First-principles data

At the LDA level, Ga₂Ti₂Fe (P4/mbm) shows a magnetic moment of 0.15 μB per atom.

According to SOGGA, ZnMnBa₂O₂SeS (P3m1) has a magnetic moment of 0.62 μB per atom.

At the HSE level, AuMnSe₄ (P2/m) (spin spiral, turn angle 120°) shows a magnetic moment of 0.00 μB per atom.

According to sX-LDA, VSnHfS₆ (P312) has a magnetic moment of 0.20 μB per atom.